crystal & symmetry & case & functional & remark & result \\
\hline
MgLa$_{2}$Sn$_{9}$ & #123 & - & r²SCAN+SOC & - & electronic DOS in a window of about ±0.4 eV centered on the Fermi energy 0.471 states/eV per atom \\
Mo4As3P & Pm & neutral As interstitial, 32-atom cell & r2SCAN & - & electronic DOS in a window of about ±0.4 eV centered on the Fermi energy 0.579 states/eV per atom \\
YCuIn & #189 & - & LDA & doubtful & electronic DOS in a window of about ±0.2 eV centered on the Fermi energy 0.463 states/eV per atom \\
CrSb$_{3}$S$_{8}$ & #166 & - & HSE06 & - & theoretical band gap 0.0 eV \\
Ga$_{6}$PAs$_{5}$ & #115 & neutral Ga antisite on the As site (site 3 of 3), pure-element reservoirs, 24-atom supercell & PET-MAD-S 1.6 (machine-learned potential) & - & formation energy E$_{f}$ 2.1 eV \\
ordered Nb$_{0.75}$Ta$_{0.25}$W$_{1.5}$Mo$_{0.5}$ & #71 & - & PBEsol & - & formation energy -0.1 eV/atom \\
Co$_{2}$Pt$_{3}$Ni$_{4}$ & #12 & - & LDA & - & net magnetic moment μ 0.8 μ_B/atom \\
Ca$_{2}$PdPt$_{5}$Al$_{4}$ & #65 & - & HSEsol & doubtful & electronic DOS in a window of about ±0.4 eV centered on the Fermi energy 0.205 states/eV per atom \\